Computed values

Compound & Space group & Theory & Energy of formation [eV per atom] \\
\hline
MgGaVO4 & P4122 & r2SCAN+U & -2.60 \\
Ga2SbSe4 & P4/nnc & r2SCAN+rVV10 & -0.57 \\
Tb4FeGa12 & Im-3m & r2SCAN meta-GGA & -0.57 \\
Si$_{2}$Te & Pmmn & vdW-DF-cx & 0.09 \\